With HSE06, we obtain for SnGeO2 [Pc] (remark: doubtful: it includes the strain energy of another functional's geometry) an energy of mixing from GeO and SnO in the Pca21 structure of -10.95 meV/atom.

Calculations on SnGe3O4 [P1] with MACE-MPA-0 (machine-learned potential) (remark: doubtful: it includes the strain energy of another functional's geometry) yield an energy of mixing from GeO and SnO in the Pca21 structure of -7.319 meV/atom.